formula & functional & lowest zone-center optical phonon frequency (negative if imaginary) [1/cm] \\
\hline
tetragonal lanthanum orthovanadate & vdW-DF-cx & 74.07 \\